Computed values

We ran r2SCAN+rVV10 on the reaction HfCp2Me2 → HfC11H13* + CH3* (HfCp2Me2 = bis(cyclopentadienyl)dimethylhafnium) at a full inhibitor layer of acetic acid (bound by AcOH → C2H3O2* + ½ H2; 6.7 per nm²), less one molecule per cell, on bare Cu(111) (1.48 nm² cell) (remark: an unconfirmed saddle; the inhibitors move aside, over an unknown barrier) and found that its dTS(Hf–C), reacting atoms is 2.65 Å, its dTS(Hf–Cu), reacting atoms is 3.94 Å and its dTS(C–Cu), reacting atoms is 2.21 Å.